MgPd5Al6 in Cmmm by r2SCAN → optical dielectric constant (real part, 633 nm) -0.77, optical dielectric constant (imaginary part, 633 nm) 12
La2MgRh3Ga4 in No. 115 by r2SCAN → optical dielectric constant (real part, 633 nm) -4.8, optical dielectric constant (imaginary part, 633 nm) 15